First-principles data

compound	space group	system	theory	(1+/0) defect level above the top of the valence band [eV]	(1+/0) defect level below the bottom of the conduction band [eV]
ordered Mg0.75Hg0.25O	Cmmm	Al_Mg center, site at 0 0 0, multiplicity 2, Wyckoff letter a	HSE	2.15	0.00